Calculated properties

When the B-doped Σ3 (112)[1-10] symmetric tilt grain boundary of fcc Ir (interstitial dopant, areal concentration 2.76×10¹⁸ m⁻²) is calculated with r²SCAN, the nearest-neighbor B-Ir distance (shortest) is 2.09 Å, the Bader charge on the boron solute is 0.34 e and the grain boundary expansion relative to the clean boundary, measured along the boundary normal is 0.10 Å.